Computed values

- a-SiO$_{2}$ (1 OH : 6 Si) with a single Co interstitial, total cell charge +1, mean over cells of the lowest-energy site: r2SCAN (remark: the glass is a bond-switching model) electrons lost by Co according to Bader charge analysis 0.82 e, spin moment of the whole cell (N↑ − N↓) 2 Bohr magnetons
- amorphous In-Ga-Zn oxide (In:Ga:Zn = 2:1:3), Zn atom (bonded to 5 O; to 4 O without the defect; 3.81 Å from the defect) at an O vacancy holding one H (charge +1; as H on metal; the missing O was bonded to 1 In and 2 Zn; nearest metals Zn at 1.8 Å, In at 2.0 Å, Zn at 2.6 Å, Zn at 3.4 Å and Zn at 3.4 Å): r2SCAN (remark: such values missed their lab check; a learned potential made the glass) ⁶⁷Zn NMR quadrupolar coupling parameter C_Q 21.5 MHz, electric field gradient asymmetry parameter 0.60
- otherwise H-passivated Ge(111) surface, reaction Cl* + H* → HCl(g) (recombinative desorption) at two neighbouring top atoms (Ge-Cl and Sn-H), 1.25 nm² supercell: r2SCAN+rVV10 (remark: not checked against measurements) reaction energy with products at infinite separation 1.97 eV
- HCOOH* → CHOH* + O* on Ru(10-15) precovered with 1.2 dmbd nm⁻², 1.69 nm² cell, dmbd: 2,3-dimethylbutadiene: r2SCAN+rVV10//rev-vdW-DF2 (remark: the same calculation in rev-vdW-DF2 missed its lab check on clean surfaces' barriers; any barrier to entering the layer is left out) E$_{TS}$ − E(gas-phase reactant) -0.74 eV
- amorphous LaAlO$_{3}$ network, reaction Al-O + H2S → Al-SH + H-O of one molecule with one Al-O bond, min. found across such bonds: PBE0-D3(BJ) on r2SCAN+rVV10 geometries (remark: the same calculation in r2SCAN+rVV10 missed its lab check on reaction energies; a learned potential made the glass; the search is unsure in glasses with a metal; the attacked bond doesn't fully break; includes a lasting rearrangement of the glass) reaction energy relative to the gas-phase molecule and the pristine glass (negative = exothermic) -0.26 eV
- aqueous cleavage of the Si-Si bond of SiF3-SiH2BH3⁻ (a cluster model of boron-doped silicon) by water, in neat water with 3 additional explicit waters, associative route: ωB97M-V/SMD//B3LYP-D4 (remark: this method missed its lab check; a lower path may exist) gas-phase ΔE$_{el}$ part of the activation Gibbs energy at 25 °C 136.4 kJ mol⁻¹, implicit solvation contribution to the free energy barrier at 25 °C -38.9 kJ mol⁻¹, ZPE correction to the activation free energy at 25 °C -1.4 kJ mol⁻¹, ΔH‡_thermal (25 °C, excl. ZPE) -2.8 kJ mol⁻¹, entropic contribution (−TΔS‡) to the Gibbs free energy of activation at 25 °C 51.2 kJ mol⁻¹
- Pd_4 cluster on the bare buckled-dimer Si(100) surface in its p(2×2) cell, no reaction with the surface: PBEsol (remark: the same calculation in r2SCAN+rVV10 missed its lab check; an atom lies within the surface; rests on an intact structure that is metastable against reacting with the surface; the flat form isn't level) E(heaped or upright) − E(flat-lying) 0.80 eV
- pristine p(2×2)-reconstructed Ge(100) with buckled dimers, Ru atom (bonded to 9 C, and to Ge of the surface) of intact adsorbed RuCp2, surface concentration Γ = 0.78 nm⁻²: PBEsol ΔSCF on r2SCAN+rVV10 geometries (remark: its lab check passed, but had no case like this; partly dissociated, with a bond stretched by over 18%; its calibration, in a metal, may not carry over; less sure for a transition metal in a compound) Ru 3d5/2 core ionization energy (relative to the vacuum level of the surface with no adsorbate, calibrated using one experimental peak) 285.26 eV
- the reaction Rh(Me-amd)(CO)2* → Rh(CO)2* + Me-amd* on Rh(111) precovered with 10.2 H per nm², 1.57 nm² cell, Me-amd: N,N'-dimethylacetamidinate: rev-vdW-DF2 (remark: this method missed its lab check on clean surfaces' barriers; a ligand is bound by another atom than usual; the barrier may be far too high, as the path may not begin at the reactant's lowest pose; DFT didn't follow the whole path) activation energy from the adsorbed reactant 0.33 eV
- Ir(111) surface reaction Ir(cyclo[CCH$_{2}$CH$_{2}$CHCHCH$_{2}$CH$_{2}$CH])(MeCp)* → Ir(MeCp)* + cyclo[CCH$_{2}$CH$_{2}$CHCHCH$_{2}$CH$_{2}$CH]*: harmonic transition-state theory on optB88-vdW//rev-vdW-DF2 (remark: the same calculation in rev-vdW-DF2 missed its lab check on barriers; an adsorbate's ring lies on the surface, and has nearly left its metal; only an estimate, as no saddle converged) log10 k$_{fwd}$ (s⁻¹) at 200 °C -3.8, log10 k$_{fwd}$ (s⁻¹) at 300 °C -0.7, log10 k$_{fwd}$ (s⁻¹) at 400 °C 1.6
- hydroxylated β-Ga$_{2}$O$_{3}$(010) surface with 5.8 terminal and 5.8 bridging OH groups per nm², C atom (in C2H5O; bonded to 3 H and C) of the adsorbed product of the step OH* + EtOH → OEt* + H2O, surface concentration Γ = 0.73 nm⁻²: PBEsol ΔSCF on r2SCAN+rVV10 geometries (remark: its lab check passed, but had no case like this; the product may have lower forms) C 1s core ionization energy (relative to the vacuum level of the surface with no adsorbate, calibrated using one experimental peak) 289.60 eV
- the transition state in the aqueous cleavage of the Hf-O bond of Hf(OH)3-OAl(OH)2(H2O) (a cluster model of doped or mixed HfO2) by HCl, 3 further explicit waters, etchant at 1 mol/L, its parts already together, direct path with no adduct; at this point: Hf-Cl forms and Hf-O breaks: B3LYP-D4/C-PCM interatomic distance r(Hf-O) for the bond to the departing group 2.897 Å, magnitude of the imaginary frequency ν‡ 95 cm⁻¹, length of the partially formed Hf-Cl bond 2.781 Å, angle between the incoming and leaving groups at the reaction center 132 °
- 4H-silicon carbide, defect pair of Cl substituting for C and vanadium substituting for Si, 4H polytype, charge +1, spin 3/2, on the quasi-cubic site of C and the quasi-cubic site of Si, about Cs symmetry, nucleus: Si with 4 C at 1.85 to 1.93 Å, 2.7 Å from the atom with the most spin, mean of 2 alike: HSE06 (remark: the isotropic part lacks core polarization) smallest-magnitude principal value of the ²⁹Si hyperfine tensor -11.3 MHz, ²⁹Si A-tensor principal component of second-largest magnitude -11.7 MHz, ²⁹Si HF tensor principal value A$_{ii}$ (largest in magnitude) -13.2 MHz
- Nb(CH$_{3}$) adsorbed on the Si-terminated NbSi$_{2}$(10-12) surface precovered with 9.8 Si atoms/nm², supercell area of 1.53 nm²: rev-vdW-DF2 smallest bond length between Nb of the adsorbate and Si of the surface 2.56 Å, shortest adsorbate-surface Nb-Nb bond length 3.35 Å, Nb–C bond distance in the adsorbate 2.16 Å, r$_{max}$(C–H), adsorbate-internal bonds 1.12 Å
- gallium nitride (GaN), defect pair of Sn substituting for Ga and the H interstitial, μ$_{tot}$(q = +1) = 1 μB, μ$_{tot}$(q = 0) = 0 μB, q = +1 in a metastable atomic configuration: HSE06 (remark: one charge is never the lowest (negative U); such energies were too low in their lab check) classical (Franck-Condon) emission energy for radiative electron capture at charge +1 0.96 eV, vertical excitation energy from the defect level to the CBM, initial charge state 0 2.86 eV, E$_{em}$ for hole capture at q = 0 (vertical, if radiative) 0.35 eV, vertical photoionization energy for hole emission from charge state +1 2.25 eV
- In-Zn-O in the amorphous phase (In:Zn at. ratio 1:2), O atom (bonded to 2 In and 2 Zn; 3.75 Å from the defect) at interstitial H (charge -1; as a hydroxyl; nearest metals Zn at 2.4 Å, Zn at 2.4 Å, In at 2.6 Å, In at 2.7 Å and Zn at 2.7 Å): LAK on r2SCAN geometries (remark: such values missed their lab check; a learned potential made the glass; it may ionize in a larger cell; metals trap two of the electrons, and in HSE06 such forms are almost never as stable as charge +1; includes a lasting rearrangement of the glass) ¹⁷O quadrupolar coupling constant C_Q -1.36 MHz